Simulation summary

Compound; Space group; Case; Theory; Remark; Result
amorphous InGaZnO4; -; "In atom (bonded to 5 O; 3.89 Å from the defect) at an O vacancy with one H 2.2 Å away (charge -1; as H on metal; the missing O was bonded to 1 In, 1 Ga and 1 Zn; the metals nearest to the vacant site are In at 1.6 Å, Ga at 1.7 Å, Zn at 2.5 Å, Zn at 2.7 Å and Ga at 3.7 Å)"; HSE06 on r²SCAN geometries; "such values missed their lab check, which had only other elements; a learned potential made the glass; metals trap two of the electrons, and in HSE06 such forms are almost never as stable as charge +1"; ¹¹⁵In C_Q -171 MHz
SiI3N(C(CH3)(NCH3))(CH3) on CoSi2(110) with mixed Co–Si termination; -; -; detailed balance with unit sticking on optB88-vdW//rev-vdW-DF2; "the same calculation in rev-vdW-DF2 missed its lab check on binding energies; a lower, chelated state may have been missed; some starts fell apart, so it may be short-lived"; "base-10 logarithm of the desorption rate constant in s⁻¹ at 200 °C 9.6; base-10 logarithm of the desorption rate constant in s⁻¹ at 300 °C 11.6; base-10 logarithm of the desorption rate constant in s⁻¹ at 400 °C 13.0"
amorphous In-Ga-Zn oxide (In:Ga:Zn = 3:1:1); -; "In atom (bonded to 6 O; 3.92 Å from the defect) at an O vacancy with one H 4.0 Å away (charge -1; as H on metal; the missing O was bonded to 2 In and 2 Zn; the metals nearest to the vacant site are Ga at 1.6 Å, In at 1.6 Å, Zn at 2.1 Å, Ga at 3.2 Å and Zn at 3.4 Å)"; DFT (r2SCAN); "not checked against measurements; a learned potential made the glass; it may ionize in a larger cell; metals trap two of the electrons, and in HSE06 such forms are almost never as stable as charge +1; without the cell's charged background, about 0.2 eV higher per unit of positive charge; with the core hole its sign may differ"; "initial-state indium 1s core-electron binding energy minus its mean value in the film without defects -0.39 eV; initial-state indium 1s core-electron binding energy minus that of the same atom without the defect 0.03 eV"
scandium and phosphorus co-doped HfO2, antipolar orthorhombic phase (Pbca), at 3.12% and 3.12% of cation sites, respectively; -; zero stress, one Hf30ScPO64 special quasirandom structure (SQS); r²SCAN+rVV10; not checked against measurements; ΔE relative to the polar Pca2_1 phase -5.3 meV per formula unit
tungsten thermal ALD on W(110), metal precursor W(C6H6)2, co-reactant 1,3-C6H8 (1,3-cyclohexadiene); -; doses: 10 Pa for 2 s then 100 Pa for 10 s, with 5 s purges, chd: 1,3-cyclohexadiene; a mean-field microkinetic model on rev-vdW-DF2 (worse than guessing on published processes); "this model missed its lab check; the model has no sink for the precursor's carbon, so any that stays limits growth; no growth of W, with solid WC favoured; that may be false, as this functional puts deposition too far uphill"; "net W atom uptake per ALD cycle at 300 °C 0.00 atoms/nm²; net W atom uptake per ALD cycle at 400 °C 0.00 atoms/nm²"
H interstitial in amorphous In-Sn-O (In:Sn = 5:1); -; sample average; DD-PBE0 + transition-state theory with r²SCAN prefactors; "a learned potential made the glass; the activation energy is too high, to judge by measurements on In-Ga-Zn oxides"; activation energy of the defect's diffusivity at charge +1, 100 to 400 °C 1.31 eV
SiMe3Cl adsorbed on fluorinated α-Al2O3(1-102), with 8.2 terminal F and 8.2 bridging F per nm²; -; adsorbed as the whole molecule, 0.82 per square nanometre; RPBE-D3//r²SCAN+rVV10; "not checked against measurements; the surface is metastable, as it has a lower form; a bond of the surface opens"; energy of adsorption, negative when adsorption is favorable -0.99 eV
hexagonal La2O3; P-3m1; Ge on La's site next to Ge on La's site, in its lowest form at each charge; DD-r²SCAN; "the pair may not be bound; not checked against measurements"; "lowest principal elastic dipole moment at charge +2 and EF = Ev (positive sign: defect expands the lattice) -28.3 eV; median eigenvalue of Pij for q = +2 and EF = Ev (positive = lattice expansion) -5.6 eV; largest principal value of the elastic dipole tensor in charge state +2 with the Fermi level at the VBM (positive for lattice expansion) 5.3 eV"
an intermediate of the gas-phase ligand exchange Ta((CH3)3CN)(N(CH3)2)3 + SiH2Cl2 → Ta((CH3)3CN)(N(CH3)2)2Cl + SiH2ClN(CH3)2; -; singlet, with both the old and the new bonds; ωB97M-V//ωB97X-D3(BJ); not checked against measurements; enthalpy change from the free reactants at 298 K -40.4 kJ/mol
Al(CH3)2Cl adsorbed on Al-terminated γ-TiAl(110) precovered with 3.7 CH3CH(CH3)O per nm²; -; simulation cell of 1.37 nm² in the surface plane; optB88-vdW//rev-vdW-DF2; "the same calculation in rev-vdW-DF2 missed its lab check on clean surfaces; an adsorbed state may be short-lived; the search may have missed a lower arrangement of the layer"; Ead (negative = bound) -0.64 eV
am-SiO2 with a surface OH concentration of 4.1 per nm²; -; adsorbed product of the step O-H* + O-AlBr2* → (O)2AlBr* + HBr (earlier: AlBr3 monomer binds at O-H and loses Br as HBr), adsorbed at a surface density of 0.69 × 10¹⁴ per cm²; r²SCAN on r²SCAN+rVV10 geometries; "one small patch, and a learned potential made the glass; the surface is metastable, as it has a lower form; the product may have lower forms"; change in the vacuum energy level from the adsorbate-free to the adsorbate-covered surface 0.40 eV
Si(100)-(2×1), with one NH2 and one H on each dimer, and every NH2 on the same side of the row; -; "O atom (bonded to 2 Si of the surface; O-surface Si 1.63 to 1.71 Å) of reacted RuO4 (split into ORu (on Si) and 3 × O (on Si)), coverage 0.85 per nm²"; HSE06 ΔSCF on r²SCAN+rVV10 geometries; "not checked against measurements; other products may be lower"; EB(O 1s) − EB(O 1s, O bonded to Ru in RuO4 gas) -4.46 eV